Calculated properties

At the r2SCAN meta-GGA level, CdBeSe₂ in No. 8 (at 600 K) shows a lattice heat conductivity of 3.0 W/(m K), a lattice contribution to thermal conductivity in the isotopically pure limit of 3.0 W/(m K), a lattice thermal conductivity κL for 100 nm grains of 1.9 W/(m K), a lattice thermal diffusivity αL of 1.6 mm²/s, a ρc_v of 1.80 MJ/(m³ K) and a heat-capacity-weighted anharmonic linewidth-to-frequency ratio in percent of 2.8.

According to r2SCAN+U, SrCrVO₅ in No. 15 (at 300 K) has a lattice heat conductivity of 4.3 W/(m K), a lattice contribution to thermal conductivity in the isotopically pure limit of 4.3 W/(m K), a lattice thermal conductivity κL for 100 nm grains of 3.4 W/(m K), a lattice thermal diffusivity αL of 1.8 mm²/s, a ρc_v of 2.42 MJ/(m³ K) and a heat-capacity-weighted anharmonic linewidth-to-frequency ratio in percent of 2.1.

According to r2SCAN meta-GGA, LaB₂O₄Cl in No. 2 (at 300 K) has a lattice heat conductivity of 3.8 W/(m K), a lattice contribution to thermal conductivity in the isotopically pure limit of 4.0 W/(m K), a lattice thermal conductivity κL for 100 nm grains of 3.3 W/(m K), a lattice thermal diffusivity αL of 1.9 mm²/s, a ρc_v of 1.97 MJ/(m³ K) and a heat-capacity-weighted anharmonic linewidth-to-frequency ratio in percent of 2.5.

According to r2SCAN meta-GGA, CaSi₂B₂O₈ in No. 62 (at 600 K) has an a-axis lattice thermal conductivity of 4.1 W/(m K), a LTC along the b-axis of 4.0 W/(m K) and a κph ∥ c of 3.6 W/(m K).

According to r2SCAN meta-GGA, Al2MoO6 in P42/mnm (at 600 K) has an a-axis lattice thermal conductivity of 5.8 W/(m K), a LTC along the b-axis of 5.8 W/(m K) and a κph ∥ c of 4.9 W/(m K).

According to r2SCAN+rVV10, SrCa2P2 in P-3m1 (at 600 K) has a lattice heat conductivity of 2.3 W/(m K), a lattice contribution to thermal conductivity in the isotopically pure limit of 2.3 W/(m K), a lattice thermal conductivity κL for 100 nm grains of 1.7 W/(m K), a lattice thermal diffusivity αL of 1.6 mm²/s, a ρc_v of 1.44 MJ/(m³ K) and a heat-capacity-weighted anharmonic linewidth-to-frequency ratio in percent of 3.9.

At the r2SCAN meta-GGA level, gadolinium pyrosilicate (Gd₂Si₂O₇) in No. 14 (at 300 K) shows a lattice heat conductivity of 4.4 W/(m K), a lattice contribution to thermal conductivity in the isotopically pure limit of 4.5 W/(m K), a lattice thermal conductivity κL for 100 nm grains of 3.1 W/(m K), a lattice thermal diffusivity αL of 2.0 mm²/s, a ρc_v of 2.17 MJ/(m³ K) and a heat-capacity-weighted anharmonic linewidth-to-frequency ratio in percent of 2.2.

According to r2SCAN meta-GGA, K2Sn(OH)6 in R-3 (at 300 K) has an a-axis lattice thermal conductivity of 2.3 W/(m K), a LTC along the b-axis of 2.3 W/(m K) and a κph ∥ c of 2.9 W/(m K).

At the r2SCAN meta-GGA level, Sr₂VN₃ in No. 15 (at 300 K) shows a lattice heat conductivity of 1.8 W/(m K), a lattice contribution to thermal conductivity in the isotopically pure limit of 1.8 W/(m K), a lattice thermal conductivity κL for 100 nm grains of 1.6 W/(m K), a lattice thermal diffusivity αL of 0.88 mm²/s, a ρc_v of 2.03 MJ/(m³ K) and a heat-capacity-weighted anharmonic linewidth-to-frequency ratio in percent of 3.2.

According to r2SCAN+rVV10, BaCa₃Te₄ in No. 194 (at 300 K) has an a-axis lattice thermal conductivity of 3.3 W/(m K), a LTC along the b-axis of 3.3 W/(m K) and a κph ∥ c of 3.2 W/(m K).

According to r2SCAN meta-GGA, CoU₂S₅ in No. 15 (at 300 K) has an a-axis lattice thermal conductivity of 1.1 W/(m K), a LTC along the b-axis of 0.93 W/(m K) and a κph ∥ c of 1.1 W/(m K).

At the r2SCAN+rVV10 level, AgAlGeSe4 in I-4 (at 300 K) shows a lattice heat conductivity of 1.9 W/(m K), a lattice contribution to thermal conductivity in the isotopically pure limit of 1.9 W/(m K), a lattice thermal conductivity κL for 100 nm grains of 1.1 W/(m K), a lattice thermal diffusivity αL of 1.2 mm²/s, a ρc_v of 1.52 MJ/(m³ K) and a heat-capacity-weighted anharmonic linewidth-to-frequency ratio in percent of 2.3.

At the r2SCAN meta-GGA level, K₆Pb₂O₅ in No. 2 (at 300 K) shows an a-axis lattice thermal conductivity of 0.92 W/(m K), a LTC along the b-axis of 1.1 W/(m K) and a κph ∥ c of 1.0 W/(m K).

At the r2SCAN+U level, YNi2SbO6 in R3 (at 300 K) shows an a-axis lattice thermal conductivity of 8.9 W/(m K), a LTC along the b-axis of 8.9 W/(m K) and a κph ∥ c of 9.1 W/(m K).

According to r2SCAN meta-GGA, Ag₂ZnGeSe₄ in No. 82 (at 300 K) has a lattice heat conductivity of 0.56 W/(m K), a lattice contribution to thermal conductivity in the isotopically pure limit of 0.57 W/(m K), a lattice thermal conductivity κL for 100 nm grains of 0.51 W/(m K), a lattice thermal diffusivity αL of 0.35 mm²/s, a ρc_v of 1.60 MJ/(m³ K) and a heat-capacity-weighted anharmonic linewidth-to-frequency ratio in percent of 5.9.

According to r2SCAN+U, SrFeRuO₆ in No. 149 (at 300 K) has an a-axis lattice thermal conductivity of 8.9 W/(m K), a LTC along the b-axis of 8.9 W/(m K) and a κph ∥ c of 4.3 W/(m K).